DFT results

When an isolated system of one neutral iodine atom and one neutral hafnium atom (spin-polarized (unrestricted), lowest state found) is calculated with scalar-relativistic r2SCAN, the ⟨S^2⟩ at 0.4 Å separation is 1.76, the ⟨S^2⟩ at 0.45 Å separation is 1.75, the ⟨S^2⟩ at 0.5 Å separation is 0.78, the ⟨S^2⟩ at 0.6 Å separation is 0.75, the ⟨S^2⟩ at 0.7 Å separation is 0.75 and the ⟨S^2⟩ at 0.8 Å separation is 0.75.